First-principles data

Q: What does PBEsol give for AlGa4P2As3 [Imm2] ((010) plane strained biaxially by +2.4%)?
A: The volume is 22 Å³/atom.

Task: estimate the r²SCAN+D3(BJ) result for PtSn2S3Se3 [P3m1].
Answer: volume 23 Å³/atom

Task: estimate the r²SCAN+SOC result for Cu2SrGeSb2 [P-3m1] ((0001) plane strained biaxially by -2%).
Answer: volume 23 Å³/atom

Task: estimate the mBEEF result for Al2In3P4As [Imm2].
Answer: volume 24 Å³/atom